First-principles data

- AlP (F-43m) with 6.25% of the P atoms replaced by Ge (1.5×10²¹ cm⁻³), periodic array of neutral dopants, at the undoped r2SCAN lattice, no spin-orbit coupling: TASK on r2SCAN geometries (remark: not checked against measurements; its carriers are neither clearly free nor bound; the valence band edge is ill-defined) calculated first moment of the Ge p gap-state energy referenced to the VBM 0.12 eV, calculated Ge p gap-state band bottom, measured from the valence-band maximum -0.15 eV, calculated E_top(Ge p gap level) − E_VBM 0.45 eV, in-gap Ge p-level filling 87 %, fraction of the Ge p level in the band gap residing on Ge 36 %